Computed values

According to MS0, tetragonal Hf4CrCN4 (I4mm, tetragonal) has a density of electronic states g(E) within roughly 0.2 eV on either side of the Fermi level of 0.273 states/eV per atom, a degree of spin polarisation around EF of 3.61 % and a largest on-site spin moment of 2.702 Bohr magnetons.
According to DFT-LDA, tetragonal Hf2CrIr2CuGa2 (P-4m2, tetragonal) has a density of electronic states g(E) within roughly 0.2 eV on either side of the Fermi level of 0.536 states/eV per atom, a degree of spin polarisation around EF of -46.60 % and a largest on-site spin moment of 1.409 Bohr magnetons.
At the r2SCAN+SOC level, tetragonal FeGaAl (P4_2/mmc, tetragonal) (remark: not the ground state) shows a density of electronic states g(E) within roughly 0.2 eV on either side of the Fermi level of 0.341 states/eV per atom, a largest on-site spin moment of 1.744 Bohr magnetons and a magnitude of the largest atomic orbital magnetic moment of 0.037 Bohr magnetons.
At the r2SCAN meta-GGA level, tetragonal Pb3CdSe4 (P4/mmm, tetragonal) (-4.5% axial strain along [110] at fixed cross-section) shows a density of electronic states g(E) within roughly 0.2 eV on either side of the Fermi level of 0.020 states/eV per atom, a strain energy of 26.45 meV per atom and a σ (uniaxial, tension positive) of -7.262 GPa.
According to r2SCAN meta-GGA, orthorhombic Cu2CdGeSe2Te2 (Fmm2, orthorhombic) has a density of electronic states g(E) within roughly 0.2 eV on either side of the Fermi level of 0.031 states/eV per atom.
At the DFT (PBEsol) level, UMn2Ge2 (I4/mmm) shows a density of electronic states g(E) within roughly 0.2 eV on either side of the Fermi level of 1.612 states/eV per atom, a degree of spin polarisation around EF of 63.92 % and a largest on-site spin moment of 1.810 Bohr magnetons.
According to DFT (PBEsol), monoclinic SnReS4 (C2/m, monoclinic) (at the lattice parameters of SnReSe4) has a density of electronic states g(E) within roughly 0.2 eV on either side of the Fermi level of 0.709 states/eV per atom, a degree of spin polarisation around EF of 38.96 % and a largest on-site spin moment of 1.190 Bohr magnetons.
At the DFT (PBEsol) level, monoclinic Ni3AgSb2Bi (Cm, monoclinic) (uniaxial strain ε = +1.5% along [001]) shows a density of electronic states g(E) within roughly 0.2 eV on either side of the Fermi level of 0.465 states/eV per atom, a strain energy of 1.354 meV per atom and a σ (uniaxial, tension positive) of 1.528 GPa.
According to DFT-LDA, tetragonal YScSe (P4/nmm, tetragonal) (biaxial ε∥ = +1.6%, (001) plane) has a density of electronic states g(E) within roughly 0.2 eV on either side of the Fermi level of 0.910 states/eV per atom.
At the OFR2 level, MgCd2Hg2Te5 (C2/m) shows a density of electronic states g(E) within roughly 0.2 eV on either side of the Fermi level of 0.444 states/eV per atom.
At the DFT (PBEsol) level, monoclinic AgSnBi2Te4 (P2/m, monoclinic) (at 2 GPa) (remark: doubtful) shows a density of electronic states g(E) within roughly 0.2 eV on either side of the Fermi level of 0.566 states/eV per atom.
At the rSCAN level, Nb3W3Ga2 (R32) (+1.5% biaxial strain in the (11-20) plane, other dimensions held) shows a density of electronic states g(E) within roughly 0.2 eV on either side of the Fermi level of 0.978 states/eV per atom.
At the r2SCAN+SOC level, orthorhombic ZrRhPdAg (Pmmm, orthorhombic) shows a density of electronic states g(E) within roughly 0.2 eV on either side of the Fermi level of 0.203 states/eV per atom.
At the DFT-LDA level, tetragonal CaMgNiGa2 (P4/mmm, tetragonal) (at 3 GPa) shows a density of electronic states g(E) within roughly 0.2 eV on either side of the Fermi level of 0.498 states/eV per atom.
At the DFT-LDA level, tetragonal UPSe (P4/nmm, tetragonal) (uniaxial strain ε = +1.6% along [001]) shows a density of electronic states g(E) within roughly 0.2 eV on either side of the Fermi level of 2.099 states/eV per atom, a degree of spin polarisation around EF of 75.16 % and a largest on-site spin moment of 1.880 Bohr magnetons. Experimentally, unstrained UPSe (ZrSiS type, P4/nmm) has an ordered moment of 1.4 μB (for U).
According to HSE12s, trigonal Mo2CrTaN4 (P-3m1, trigonal) has a density of electronic states g(E) within roughly 0.2 eV on either side of the Fermi level of 0.141 states/eV per atom, a Voigt–Reuss–Hill shear modulus of 245.3 GPa, an aggregate Young's modulus Y (VRH) of 598.4 GPa, a c11 of 672.8 GPa, a c12 of 216.4 GPa and a c13 of 151.6 GPa.
At the r2SCAN+rVV10 level, Co3Pt2Fe3 (R-3m) shows a density of electronic states g(E) within roughly 0.2 eV on either side of the Fermi level of 0.656 states/eV per atom, a degree of spin polarisation around EF of -57.59 % and a largest on-site spin moment of 3.176 Bohr magnetons.
At the DFT-LDA level, cubic PuRh3 (Pm-3m, cubic) (biaxial ε∥ = +1.2%, (111) plane) shows a density of electronic states g(E) within roughly 0.2 eV on either side of the Fermi level of 4.479 states/eV per atom and a ⟨vF⟩ of 0.922 10⁵ m/s.
According to vdW-DF2, Y6FeBi2 (P-62m) has a density of electronic states g(E) within roughly 0.2 eV on either side of the Fermi level of 1.018 states/eV per atom, a degree of spin polarisation around EF of 24.15 % and a largest on-site spin moment of 1.523 Bohr magnetons.
At the r2SCAN meta-GGA level, tetragonal WFe3Ni4 (I4/mmm, tetragonal) shows a density of electronic states g(E) within roughly 0.2 eV on either side of the Fermi level of 0.602 states/eV per atom, a degree of spin polarisation around EF of -17.69 % and a largest on-site spin moment of 2.963 Bohr magnetons.
According to r2SCAN meta-GGA, cubic RhGe2 (Fm-3m, cubic) has a density of electronic states g(E) within roughly 0.2 eV on either side of the Fermi level of 0.384 states/eV per atom, a ⟨vF⟩ of 7.883 10⁵ m/s, a Voigt–Reuss–Hill shear modulus of 18.54 GPa, an aggregate Young's modulus Y (VRH) of 53.26 GPa, a c11 of 159.2 GPa and a c12 of 130.1 GPa.
At the DFT-LDA level, tetragonal PbZn4Te5 (I4/mmm, tetragonal) shows a density of electronic states g(E) within roughly 0.2 eV on either side of the Fermi level of 0.432 states/eV per atom.
At the HISS level, tetragonal Au5Zn4Ge (P4/mmm, tetragonal) shows a density of electronic states g(E) within roughly 0.2 eV on either side of the Fermi level of 0.185 states/eV per atom.
According to DFT (PBEsol), tetragonal ZrIrGa5 (P4/mmm, tetragonal) has a density of electronic states g(E) within roughly 0.2 eV on either side of the Fermi level of 0.373 states/eV per atom.
At the DFT (PBEsol) level, trigonal Nb4Mo3Ni2 (P-3m1, trigonal) (at the lattice parameters of Nb4Mo3Ru2) shows a density of electronic states g(E) within roughly 0.2 eV on either side of the Fermi level of 1.182 states/eV per atom.
At the MS2 level, T′-La2CuO4 (biaxial ε∥ = +1.6%, (100) plane) shows a density of electronic states g(E) within roughly 0.2 eV on either side of the Fermi level of 0.106 states/eV per atom.
According to DFT (PBEsol), IrPt2PdSi4 (Pm) (+2% biaxial strain in the (010) plane) has a density of electronic states g(E) within roughly 0.2 eV on either side of the Fermi level of 0.225 states/eV per atom, a strain energy of 8.015 meV per atom and a mean in-plane normal stress in the tension-positive convention of 4.089 GPa.
At the DFT (PBEsol) level, MnB4 (Pnnm) (-1.5% uniaxial strain along [001]) shows a density of electronic states g(E) within roughly 0.2 eV on either side of the Fermi level of 0.214 states/eV per atom, a degree of spin polarisation around EF of -5.22 %, a largest on-site spin moment of 0.531 Bohr magnetons, a strain energy of 2.419 meV per atom and a σ (uniaxial, tension positive) of -6.922 GPa.
According to LAK, 1T-TaS2 (P-3m1, trigonal) has a density of electronic states g(E) within roughly 0.2 eV on either side of the Fermi level of 0.487 states/eV per atom and a ⟨vF⟩ of 5.489 10⁵ m/s.
According to DFT-LDA, cubic Ca2Au6In (Fm-3m, cubic) has a density of electronic states g(E) within roughly 0.2 eV on either side of the Fermi level of 0.267 states/eV per atom.
At the HSEsol level, tetragonal FeNi2Ga (P4/mmm, tetragonal) shows a density of electronic states g(E) within roughly 0.2 eV on either side of the Fermi level of 0.238 states/eV per atom, a degree of spin polarisation around EF of 7.10 % and a largest on-site spin moment of 3.199 Bohr magnetons.
At the LDA (VWN) level, C15 CaNi2 (Fd-3m) shows a density of electronic states g(E) within roughly 0.2 eV on either side of the Fermi level of 0.874 states/eV per atom.